formula, system, theory, remark, result
O at a subsurface interstitial site of the Si-terminated hexagonal-phase MoSi2(10-11) surface, "5.6 O/nm² adlayer (4 per cell), weakest-bound atom placed in its most stable position 2.15 to 4.3 Å beneath the surface, all others adsorbed", rev-vdW-DF2, -, vibrational frequency of O in the fixed host (lowest of three modes) 304 cm⁻¹; vibrational frequency of O in the fixed host (middle of three modes) 625 cm⁻¹; vibrational frequency of O in the fixed host (highest of three modes) 691 cm⁻¹
saddle-point configuration for an inward O hop at the W(100) surface, "O coverage 1.2 atoms/nm², between the most stable surface site and the most stable subsurface site up to 2.15 Å deep", rev-vdW-DF2, -, vibrational frequency of O in the fixed host (lower of two modes across the path) 569 cm⁻¹; vibrational frequency of O in the fixed host (higher of two modes across the path) 744 cm⁻¹
subsurface interstitial O under the Co/Si-terminated CoSi2(110) surface, "1.2 O atoms/nm², most stable site 2.15 to 4.3 Å deep", rev-vdW-DF2, -, vibrational frequency of O in the fixed host (lowest of three modes) 216 cm⁻¹; vibrational frequency of O in the fixed host (middle of three modes) 672 cm⁻¹; vibrational frequency of O in the fixed host (highest of three modes) 715 cm⁻¹
atomic O on the Ru(10-10) surface, "the most weakly bound atom of an adsorbed layer of 10.1 O atoms/nm² (7 per cell), with the others left on the surface, most stable site", rev-vdW-DF2, -, vibrational frequency of O in the fixed host (lowest of three modes) 337 cm⁻¹; vibrational frequency of O in the fixed host (middle of three modes) 407 cm⁻¹; vibrational frequency of O in the fixed host (highest of three modes) 543 cm⁻¹
adatom of oxygen on the (111)-oriented platinum surface, "O adlayer at 10.6 at./nm² (5 at./cell), energetically preferred site of the most weakly held atom, rest of the layer still on the surface", rev-vdW-DF2, "the layer reconstructs the surface, and other reconstructions may be lower", vibrational frequency of O in the fixed host (lowest of three modes) 349 cm⁻¹; vibrational frequency of O in the fixed host (middle of three modes) 411 cm⁻¹; vibrational frequency of O in the fixed host (highest of three modes) 619 cm⁻¹